Calculations on a neutral Co-on-Fe antisite in FeCoB2 [#31] (32-atom supercell, elemental reference states) with PBEsol yield a formation enthalpy of 0.01 eV.